rock-salt MoC was studied in vdW-DF-cx, where its bulk modulus equals 352 GPa. rock-salt TaC [Fm-3m] was studied in HSE, where its calculated band gap equals 0.0 eV. tetragonal Au6GeSO8 [I41/amd, tetragonal] was studied in r2SCAN-L, where its calculated band gap equals 0.0 eV. monoclinic Li4Sr4As3P [Pm, monoclinic] (pressurized to 1 GPa) was studied in mBJ, where its calculated band gap equals 1.7 eV. rhombohedral TaMoS2Se2 [R3m, rhombohedral] was studied in rMS-RPBEl, where its density of states within about 0.2 eV of the Fermi level equals 0.425 states/eV per atom. orthorhombic Ba3Sr3Zn2CdGe3 [Imm2, orthorhombic] was studied in AM05, where its calculated band gap equals 0.0 eV. CaCdOS [P63mc] was studied in r²SCAN, where its volume equals 20 Å³/atom. Within HSE, Zn5HgSSe5 [R3] is found to have a density of 5.614 g/cm³, a mean distance to the nearest neighbour of 2.446 Å, a lattice constant a of 7.005 Å, a lattice constant c of 19.93 Å and a mean distance from the Zn site to its 4 nearest neighbours of 2.457 Å. monoclinic Sr3TeS6 [C2/m, monoclinic] was studied in GGA-PBEsol, where its volume equals 26 Å³/atom. Within rVV10, triclinic C28H12F4N4O2S2 [P-1, triclinic] (pressurized to 2 GPa) (remark: doubtful: the gap is so narrow that the bands may be inverted) is found to have a mean electron effective mass of 1.42 m_e. Cd3ZnS2Te2 [R3m] was studied in r²SCAN, where its calculated smallest direct gap equals 0.538 eV. Within GGA-PBEsol, rhombohedral HfSi4C5 [R3m, rhombohedral] is found to have a mean electron effective mass of 0.46 m_e. tetragonal TeI4 [I41/amd, tetragonal] was studied in LDA, where its calculated smallest direct gap equals 1.542 eV. Within HSE, rhombohedral Ga4Al2PSb5 [R3, rhombohedral] (biaxially strained by -3% in the (10-10) plane) is found to have a calculated band gap of 0.5 eV. rhombohedral Ga7P2Bi2Sb3 [R3m, rhombohedral] was studied in r²SCAN, where its volume equals 27 Å³/atom. Within evGW0@r2SCAN, SnH2F2 [C2/c] is found to have a calculated band gap of 8.6 eV.